Simulation summary

With PBEsol ΔSCF on r2SCAN+rVV10 geometries, we obtain for a surface O atom (bonded to H and Al, and to Al of the adsorbate; donating 2 H bonds to O; 0.2 Å above the adsorbate-free surface's top heavy atom) beside intact adsorbed AlMeCl2 on surface-hydroxylated (0001) α-Al2O3 (areal density of bridging OH = 15.3 nm⁻²) (coverage 0.73 × 10¹⁴ cm⁻²) (remark: its lab check passed, but had no case like this) an O 1s core-electron binding energy (CEBE) from the adsorbate-free substrate's vacuum level on a scale anchored to one measured line of 536.58 eV and an O 1s chemical shift referenced to the substrate's own O 1s line of 2.24 eV.
Calculations on a surface O atom (bonded to Si; accepting an H bond from N, accepting an H bond from O; 0.2 Å below the adsorbate-free surface's top heavy atom) beside reacted NMe3 (turned into C3H10N (with H from the slab, with no bond to the surface)) on a-SiO2 with OH coverage of 4.1 nm⁻² (coverage 0.69 × 10¹⁴ cm⁻²) with HSE06 ΔSCF on r2SCAN+rVV10 geometries (remark: its lab check passed, but had no case like this; one small patch, and a learned potential made the glass; the surface is metastable, as it has a lower form; other products may be lower) yield an O 1s core-electron binding energy (CEBE) from the adsorbate-free substrate's vacuum level on a scale anchored to one measured line of 535.93 eV and an O 1s chemical shift referenced to the substrate's own O 1s line of -2.24 eV.
Calculations on a surface O atom (bonded to Hf, and to Hf of the adsorbate; accepting an H bond from O; level with the adsorbate-free surface's top heavy atom) beside the adsorbed product of the step O-Hf(NMe2)3* → O-Hf(NMe2)(NMeCH2)* + HNMe2 (earlier: Hf(NMe2)4 binds at O-H and loses NMe2 as HNMe2) on hydroxyl-covered monoclinic HfO2(-111) with OH densities of 2.3 nm⁻² (terminal) and 2.3 nm⁻² (bridging) (coverage 0.76 × 10¹⁴ cm⁻²) with r2SCAN ΔSCF on r2SCAN+rVV10 geometries (remark: its lab check passed, but had no case like this; the product may have lower forms) yield an O 1s core-electron binding energy (CEBE) from the adsorbate-free substrate's vacuum level on a scale anchored to one measured line of 534.99 eV, an O 1s chemical shift referenced to the substrate's own O 1s line of -0.21 eV, an initial-state part of BE(O 1s) − BE(substrate O 1s) of -0.27 eV and a final-state contribution to the O 1s core-level shift relative to the substrate peak of 0.06 eV.